{"formula": "C6H2Cl2O4", "sg": "P21/c", "case": "at 6 GPa", "xc": "TASK", "me* [m_e]": 2.53}
{"formula": "CdB2O4", "sg": "I4/m", "case": "-3.6% uniaxial strain along [001]", "xc": "GLLB-SC", "me* [m_e]": 0.67}
{"formula": "ordered Hf0.75Zr0.25O2", "sg": "R-3m, rhombohedral", "xc": "GGA-PBEsol", "me* [m_e]": 1.02}
{"formula": "ordered LaInSe0.5S2.5", "sg": "Cm, monoclinic", "xc": "r2SCAN+D3(BJ)", "me* [m_e]": 0.24}
{"formula": "W3MoS7Te", "sg": "P3m1", "xc": "SOGGA", "me* [m_e]": 0.41}
{"formula": "CsO2Cl", "sg": "Cmcm", "case": "-1.5% biaxial strain in the (100) plane", "xc": "HSE", "remark": "doubtful", "me* [m_e]": 0.76}
{"formula": "As2SSe2", "sg": "C2/m, monoclinic", "case": "0.5 GPa", "xc": "r2SCAN+rVV10", "me* [m_e]": 0.16}
{"formula": "BeZn3Se4", "sg": "P-43m, cubic", "case": "+3% [001] uniaxial strain", "xc": "r²SCAN", "me* [m_e]": 0.16}
{"formula": "C4H2N4S4", "sg": "C2/c", "case": "at 3 GPa", "xc": "r2SCAN+D3(BJ)", "remark": "doubtful: two programs disagree under rVV10", "me* [m_e]": 2.44}
{"formula": "KIrO2", "sg": "P-3m1", "xc": "GAM", "me* [m_e]": 1.11}
{"formula": "Fr2AsOF5", "sg": "I4mm, tetragonal", "case": "-2.4% [110] uniaxial strain", "xc": "r2SCAN+D4", "me* [m_e]": 0.66}
{"formula": "C3H6N10O3", "sg": "P1, triclinic", "case": "6 GPa", "xc": "PBEsol+D3(BJ)", "remark": "doubtful", "me* [m_e]": 4.65}
{"formula": "Bi2InS4I", "sg": "C2/m, monoclinic", "case": "+3% biaxial strain in (001), no Poisson relaxation", "xc": "r²SCAN", "me* [m_e]": 0.40}
{"formula": "SrSbAsO6", "sg": "P312, trigonal", "xc": "SCAN", "me* [m_e]": 0.42}
{"formula": "cubic perovskite CsZnF3", "xc": "GGA-PBEsol", "me* [m_e]": 0.39}
{"formula": "C12H30I4N2", "sg": "C2/m, monoclinic", "case": "6 GPa", "xc": "r²SCAN", "me* [m_e]": 1.28}
{"formula": "ordered Sr0.5Ba0.5O2", "sg": "C2/m, monoclinic", "xc": "GGA-PBEsol", "me* [m_e]": 0.58}
{"formula": "C6H12", "sg": "P2_1/c, monoclinic", "xc": "vdW-DF-cx", "me* [m_e]": 2.57}
{"formula": "ordered Li0.5Na0.5TaSe3", "sg": "Amm2, orthorhombic", "xc": "GGA-PBEsol", "me* [m_e]": 0.68}
{"formula": "ordered Hg0.2Zn0.4Cd0.4S0.2Te0.8", "sg": "P1, triclinic", "case": "56% unlike-species pairs, P1 ordering", "xc": "r²SCAN", "me* [m_e]": 0.09}
{"formula": "LaMnSbO6", "sg": "P312, trigonal", "case": "9 GPa", "xc": "GGA-PBEsol", "me* [m_e]": 1.14}
{"formula": "C9H3Cl2NO2S", "sg": "C2/c, monoclinic", "xc": "r2SCAN+D4", "me* [m_e]": 7.58}
{"formula": "ordered CdS0.75Se0.25", "sg": "Pm, monoclinic", "case": "under +1.5% shear between [100] and [001]", "xc": "HSE", "me* [m_e]": 0.15}
{"formula": "C14H18Br2N2Pd", "sg": "P-1, triclinic", "case": "4 GPa", "xc": "r2SCAN+D3(BJ)", "remark": "doubtful", "me* [m_e]": 3.45}